r²SCAN run on non-crystalline In-Zn oxide of metal composition In:Zn = 2:1, In atom (bonded to 6 O; 2.68 Å from the defect) at interstitial H (charge +1; as a hydroxyl; nearest metals Zn at 2.3 Å, In at 2.6 Å, In at 2.7 Å, In at 2.7 Å and In at 2.8 Å) (remark: such values missed their lab check, which had only other elements; a learned potential made the glass; the structure isn't a minimum in HSE06) finished: ¹¹⁵In quadrupolar coupling constant C_Q = -157 MHz, asymmetry parameter η of the electric field gradient tensor = 0.58